Computed values

Yb2Ni4AsP3 (Amm2); MACE-MPA-0 (machine-learned potential); shear modulus (Hill average) 59.05 GPa; Young's modulus (Hill average) 151.7 GPa; highest zone-centre vibration of the computed cell 357.5 cm⁻¹; energy of mixing from YbNi2P2 and YbNi2As2 in the I4/mmm structure 4.239 meV/atom; Poisson's ratio (Hill average) 0.284; longitudinal speed of sound in a polycrystal 4.794 km/s
monoclinic Na4H4Cl5F3 (Cm); PET-MAD-S 1.6+D3(BJ) (machine-learned potential); shear modulus (Hill average) 8.42 GPa; Young's modulus (Hill average) 22.08 GPa; highest zone-centre vibration of the computed cell 2449 cm⁻¹; energy of mixing from NaHF2 and NaHCl2 in the Pnnm structure 19.59 meV/atom; Poisson's ratio (Hill average) 0.310; longitudinal speed of sound in a polycrystal 3.887 km/s
monoclinic Mg2HgSe3 (Cc); MACE-MPA-0 (machine-learned potential); shear modulus (Hill average) 16.28 GPa; Young's modulus (Hill average) 43.37 GPa; Poisson's ratio (Hill average) 0.332; longitudinal speed of sound in a polycrystal 3.695 km/s; transverse speed of sound in a polycrystal 1.854 km/s; elastic Debye temperature 202.9 K
tetragonal FeCoPt4Ni4 (P4mm); EAM (force field) (remark: doubtful: it relaxed to a cell whose proportions differ from the given one's by over 8%); shear modulus (Hill average) 51.96 GPa; Young's modulus (Hill average) 143.8 GPa; elastic constant C11 278.3 GPa; elastic constant C12 172.9 GPa; elastic constant C13 196.9 GPa; elastic constant C33 201.6 GPa
monoclinic Ba4Bi2S (C2/m); PET-OMat-S+D3(BJ) (machine-learned potential); shear modulus (Hill average) 15.14 GPa; Young's modulus (Hill average) 38.12 GPa; Poisson's ratio (Hill average) 0.259; longitudinal speed of sound in a polycrystal 2.809 km/s; transverse speed of sound in a polycrystal 1.601 km/s; elastic Debye temperature 154.7 K
tetragonal In2AsSb (I-42d); GAM; shear modulus (Hill average) 21.60 GPa; Young's modulus (Hill average) 53.58 GPa; elastic constant C11 54.52 GPa; elastic constant C12 24.37 GPa; elastic constant C13 24.47 GPa; elastic constant C33 53.89 GPa
monoclinic Hf5Zr3N4 (Cm); PET-OMAD-S (machine-learned potential); shear modulus (Hill average) 83.23 GPa; Young's modulus (Hill average) 212.9 GPa; highest zone-centre vibration of the computed cell 523.4 cm⁻¹; energy of mixing from Hf2N and Zr2N in the P-3m1 structure -2.082 meV/atom; Poisson's ratio (Hill average) 0.279; longitudinal speed of sound in a polycrystal 4.971 km/s
tetragonal Y2Pt2Pd4B (I4/mmm); MACE-MPA-0 (machine-learned potential) (remark: doubtful: the cell is unstable against strain in DFT); shear modulus (Hill average) 47.97 GPa; Young's modulus (Hill average) 130.9 GPa; elastic constant C11 226.8 GPa; elastic constant C12 136.0 GPa; elastic constant C13 122.5 GPa; elastic constant C33 230.9 GPa